Relaxed structures from a DFT study of the etch step (*Ge)(*GeH)2Ge(CH3) + H2O(g) → (*Ge)(*GeH)Ge(CH3)(OH) + *GeH2 (H2O breaking the Ge-Ge chain bond) on Ge(110), with one H on each top Ge atom

They can include metastable forms, forms that only their symmetry keeps from distorting, and reference structures, such as a clean host or a free molecule. Many lattices were held, and may come from another functional. Learned potentials proposed many of the starting structures, and made any amorphous part.

A slab (1 C, 60 Ge, 28 H and 1 O atoms), relaxed in r2SCAN+rVV10 with the first 24 atoms held:
90
Lattice="11.9997 0 0 0 11.3135 0 0 0 27.5" pbc="T T F"
H 2 0.518 6
H 6 0.518 6
H 10 0.518 6
H 0 3.724 6
H 4 3.724 6
H 8 3.724 6
H 2 6.175 6
H 6 6.175 6
H 10 6.175 6
H 0 9.381 6
H 4 9.381 6
H 8 9.381 6
Ge 2 1.414 7.253
Ge 6 1.414 7.253
Ge 10 1.414 7.253
Ge 0 2.828 7.253
Ge 4 2.828 7.253
Ge 8 2.828 7.253
Ge 2 7.071 7.253
Ge 6 7.071 7.253
Ge 10 7.071 7.253
Ge 0 8.485 7.253
Ge 4 8.485 7.253
Ge 8 8.485 7.253
Ge 9.988 0.009 9.231
Ge 0.009 4.24 9.229
Ge 4.013 4.233 9.232
Ge 10.003 5.641 9.228
Ge 2.01 5.658 9.235
Ge 6.004 5.658 9.237
Ge 4.012 9.907 9.236
Ge 7.995 9.909 9.235
Ge 11.98 9.917 9.221
Ge 2.001 11.299 9.228
Ge 5.998 0.021 9.288
Ge 7.995 4.229 9.251
Ge 2.013 1.389 11.222
Ge 10.004 1.396 11.24
Ge 0.015 2.802 11.206
Ge 3.996 2.823 11.229
Ge 10.003 7.048 11.22
Ge 6.016 7.08 11.224
Ge 1.983 7.155 11.171
Ge 4.022 8.512 11.24
Ge 8.024 8.478 11.212
Ge 11.974 8.518 11.214
Ge 7.998 2.804 11.253
Ge 6.006 1.391 11.366
Ge 3.873 4.38 13.094
Ge 1.917 5.774 13.14
Ge 2.037 0.001 13.243
Ge 0.011 4.25 13.158
Ge 5.961 5.634 13.185
Ge 9.981 5.584 13.185
Ge 8.067 9.824 13.248
Ge 0.029 9.896 13.241
Ge 7.949 4.188 13.261
Ge 4.032 9.885 13.281
Ge 10.033 11.308 13.252
Ge 6.08 11.235 13.407
H 5.241 2.426 14.705
Ge 0.066 2.872 15.145
Ge 3.88 3.041 15.07
Ge 2.046 1.484 15.179
Ge 10.091 1.489 15.185
Ge 5.994 7.009 15.182
Ge 10.06 6.96 15.166
Ge 1.988 7.071 15.202
Ge 8.053 8.295 15.162
Ge 4.01 8.422 15.231
Ge 11.988 8.446 15.207
Ge 8.033 2.796 15.289
Ge 6.492 0.913 15.684
H 4.035 3.881 16.34
H 10.232 0.6 16.448
H 0.043 3.782 16.399
H 1.969 6.092 16.402
H 5.997 6.089 16.43
H 10.091 6.062 16.429
H 2.061 0.65 16.479
H 8.111 3.73 16.519
H 8.126 9.053 16.494
H 4.027 9.313 16.503
H 11.925 9.334 16.475
O 4.925 1.135 16.601
H 8.404 10.993 16.983
C 7.382 11.298 17.184
H 4.941 0.586 17.393
H 6.796 10.434 17.503
H 7.385 0.738 17.979

A slab (1 C, 60 Ge, 28 H and 1 O atoms), relaxed in r2SCAN+rVV10 with the first 24 atoms held:
90
Lattice="11.9997 0 0 0 11.3135 0 0 0 27.5" pbc="T T F"
H 2 0.518 6
H 6 0.518 6
H 10 0.518 6
H 0 3.724 6
H 4 3.724 6
H 8 3.724 6
H 2 6.175 6
H 6 6.175 6
H 10 6.175 6
H 0 9.381 6
H 4 9.381 6
H 8 9.381 6
Ge 2 1.414 7.253
Ge 6 1.414 7.253
Ge 10 1.414 7.253
Ge 0 2.828 7.253
Ge 4 2.828 7.253
Ge 8 2.828 7.253
Ge 2 7.071 7.253
Ge 6 7.071 7.253
Ge 10 7.071 7.253
Ge 0 8.485 7.253
Ge 4 8.485 7.253
Ge 8 8.485 7.253
Ge 2.009 0.004 9.23
Ge 4.005 4.235 9.248
Ge 7.988 4.232 9.244
Ge 11.991 4.239 9.229
Ge 1.995 5.643 9.227
Ge 5.998 5.658 9.235
Ge 9.992 5.658 9.238
Ge 0.015 9.909 9.226
Ge 4.006 9.907 9.233
Ge 7.99 9.908 9.235
Ge 10 11.299 9.227
Ge 6.001 0.017 9.279
Ge 2.006 1.402 11.231
Ge 9.996 1.388 11.222
Ge 4.006 2.813 11.249
Ge 8.002 2.8 11.238
Ge 11.992 2.805 11.205
Ge 1.997 7.052 11.217
Ge 5.992 7.081 11.219
Ge 10.012 7.137 11.188
Ge 0.019 8.518 11.226
Ge 3.98 8.473 11.209
Ge 7.986 8.512 11.238
Ge 5.988 1.384 11.35
Ge 8.073 4.327 13.131
Ge 11.986 4.263 13.148
Ge 1.991 0.009 13.243
Ge 9.956 0.012 13.246
Ge 2.016 5.595 13.184
Ge 6.026 5.642 13.184
Ge 10.046 5.747 13.161
Ge 3.941 9.818 13.243
Ge 11.985 9.93 13.235
Ge 4.048 4.196 13.258
Ge 7.972 9.878 13.281
Ge 5.929 11.229 13.38
Ge 0.005 2.889 15.132
Ge 1.98 1.511 15.171
Ge 10.012 1.517 15.172
Ge 1.951 6.977 15.16
Ge 6.028 7.011 15.181
Ge 10.04 7.105 15.195
Ge 3.969 8.295 15.163
Ge 8.006 8.43 15.239
Ge 0.035 8.477 15.184
Ge 4.067 2.801 15.284
Ge 8.348 3.316 15.292
Ge 5.519 0.823 15.675
H 6.971 3.063 15.906
H 7.818 1.045 16.227
H 9.02 4.346 16.209
H 1.774 0.633 16.428
H 11.988 3.79 16.391
H 1.905 6.083 16.423
H 6.024 6.079 16.419
H 10.118 6.197 16.442
H 9.999 0.666 16.469
H 3.957 3.734 16.511
H 3.906 9.049 16.495
H 7.98 9.322 16.501
H 0.091 9.352 16.462
O 7.023 0.711 16.656
H 3.509 10.987 16.923
C 4.518 11.311 17.147
H 5.121 10.492 17.539
H 4.486 0.801 17.891

A slab (1 C, 60 Ge, 28 H and 1 O atoms), relaxed in r2SCAN+rVV10 with the first 24 atoms held:
90
Lattice="11.9997 0 0 0 11.3135 0 0 0 27.5" pbc="T T F"
H 2 0.518 6
H 6 0.518 6
H 10 0.518 6
H 0 3.724 6
H 4 3.724 6
H 8 3.724 6
H 2 6.175 6
H 6 6.175 6
H 10 6.175 6
H 0 9.381 6
H 4 9.381 6
H 8 9.381 6
Ge 2 1.414 7.253
Ge 6 1.414 7.253
Ge 10 1.414 7.253
Ge 0 2.828 7.253
Ge 4 2.828 7.253
Ge 8 2.828 7.253
Ge 2 7.071 7.253
Ge 6 7.071 7.253
Ge 10 7.071 7.253
Ge 0 8.485 7.253
Ge 4 8.485 7.253
Ge 8 8.485 7.253
Ge 2.006 0.002 9.229
Ge 9.998 0.001 9.242
Ge 4.002 4.244 9.239
Ge 11.986 4.235 9.23
Ge 1.984 5.639 9.222
Ge 6.005 5.654 9.236
Ge 9.992 5.658 9.242
Ge 0.006 9.91 9.23
Ge 4.005 9.902 9.228
Ge 8 9.905 9.238
Ge 6.006 0.008 9.259
Ge 7.992 4.226 9.26
Ge 2.006 1.415 11.221
Ge 9.993 1.404 11.246
Ge 4.005 2.828 11.236
Ge 11.992 2.818 11.219
Ge 1.987 7.042 11.211
Ge 6.017 7.075 11.223
Ge 10.018 7.109 11.214
Ge 3.981 8.432 11.176
Ge 0.013 8.516 11.233
Ge 8.009 8.512 11.247
Ge 5.983 1.394 11.299
Ge 7.995 2.815 11.281
Ge 2.006 0.006 13.214
Ge 0.005 4.244 13.194
Ge 4.056 4.231 13.237
Ge 8.046 4.292 13.236
Ge 2.014 5.609 13.194
Ge 6.032 5.668 13.217
Ge 10.037 5.714 13.204
Ge 3.916 9.786 13.179
Ge 11.977 9.957 13.226
Ge 5.894 11.181 13.244
Ge 9.955 0.052 13.289
Ge 7.979 9.902 13.276
Ge 2.086 1.474 15.159
Ge 0.095 2.837 15.169
Ge 4.14 2.819 15.233
Ge 1.948 7.01 15.165
Ge 6.005 7.062 15.21
Ge 10.038 7.139 15.198
Ge 3.946 8.359 15.163
Ge 0.03 8.512 15.172
Ge 8 8.46 15.24
Ge 10.057 1.52 15.257
Ge 8.484 3.359 15.438
Ge 5.625 0.868 15.457
O 7.392 0.763 15.884
H 9.316 4.475 16.097
H 7.227 3.264 16.311
H 1.975 0.571 16.416
H 0.142 3.761 16.413
H 1.906 6.12 16.432
H 3.842 9.219 16.435
H 10.096 0.646 16.536
H 4.064 3.698 16.502
H 5.996 6.137 16.455
H 10.129 6.296 16.49
H 7.996 9.338 16.515
H 0.089 9.382 16.453
H 7.525 0.84 16.836
C 4.96 0.077 17.132
H 3.888 11.221 17.16
H 5.497 10.464 17.335
H 5.22 0.822 17.894
